First-principles data

a single Cu adatom on Mo(110) with Ta in a quarter of its top layer by r²SCAN+rVV10 (remark: the added element's arrangement is assumed) -> distance to the nearest Mo atom (at its lowest site) 2.52 Å, height above the clean surface's outermost atom (at its lowest site) 1.84 Å, Bader charge (at its lowest site) -0.29 e, magnitude of its Hirshfeld spin moment (at its lowest site) 0.00 μB